Calculated properties

Fm-3m LaS(100) on Fm-3m Cu(100), fit 3 / r²SCAN+rVV10 / ideal work of separation 1.70 J m-2 / shortest nearest-neighbour distance across the interface 2.71 angstrom / contact potential difference V_CPD -2.51 eV
tetragonal WSi₂(101)/zinc-blende AlSb(110) / r²SCAN+rVV10 (remark: this method failed a lab check: work of separation) / ideal work of separation 1.45 J m-2
cubic BeSe(110)/cubic LuNiSb(110) / r²SCAN+rVV10 / ideal work of separation 0.710 J m-2 / shortest nearest-neighbour distance across the interface 2.36 angstrom / dipole potential step across the interface 0.824 eV
Fm-3m MnO(100) on P42/mnm TiO2(100), fit 2 / r²SCAN+rVV10 / ideal work of separation 1.05 J m-2 / shortest nearest-neighbour distance across the interface 2.07 angstrom / dipole potential step across the interface -1.78 eV
hexagonal CdS(10-10)/monoclinic AlNbO₄(001) / r²SCAN+rVV10 / ideal work of separation 0.441 J m-2 / shortest nearest-neighbour distance across the interface 2.37 angstrom / dipole potential step across the interface 0.668 eV
Ni(111) on BeO(10−10) (wurtzite structure) / r²SCAN+rVV10 (remark: this method failed a lab check: a work of adhesion's change between two substrates) / ideal work of separation 0.940 J m-2 / W_adh (upper limit 2 × metal surface energy) 0.944 J m-2 / Young contact angle θY 128 deg [measured: Ni on BeO: work of adhesion 0.965 J/m² (liquid metal, sessile drop)]
cubic PdCu₃(100)/zinc-blende BeTe(100) / r²SCAN+rVV10 (remark: this method failed a lab check: work of separation) / ideal work of separation 1.81 J m-2
P63mc ZnO(10-10) on C2/m As2Te3(100) / r²SCAN+rVV10 / ideal work of separation 0.402 J m-2 / shortest nearest-neighbour distance across the interface 2.65 angstrom / dipole potential step across the interface 0.771 eV
Fm-3m KCl(110) on R-3m RbLaO2(10-14), fit 2 / r²SCAN+rVV10 / ideal work of separation 0.367 J m-2 / shortest nearest-neighbour distance across the interface 2.70 angstrom / dipole potential step across the interface 0.666 eV
cubic CsF(100)/cubic SrS(100) / r²SCAN+rVV10 / ideal work of separation 0.610 J m-2 / shortest nearest-neighbour distance across the interface 2.64 angstrom / dipole potential step across the interface -2.31 eV
cubic ScSe(100)/L12 NbRh₃(100) / r²SCAN+rVV10 / ideal work of separation 2.98 J m-2 / shortest nearest-neighbour distance across the interface 2.39 angstrom / contact potential difference V_CPD -1.92 eV
Fm-3m Ar(110) on P2/c GdTaO4(001) / r²SCAN+rVV10 / ideal work of separation 0.159 J m-2 / shortest nearest-neighbour distance across the interface 3.19 angstrom / dipole potential step across the interface -0.497 eV